Calculated properties

tetragonal Rb2Cu2TiS4 [P4_2/mcm, tetragonal]; rVV10; heat of formation: -1.12 eV per atom